H<sub>2</sub>PoTh [#59] was studied in DFT-r2SCAN, where its ΔH<sub>f</sub> equals -0.9 eV atom⁻¹.

Within DFT-r2SCAN, Al<sub>3</sub>Au<sub>2</sub>Mg [#26] is found to have a ΔH<sub>f</sub> of -0.4 eV atom⁻¹.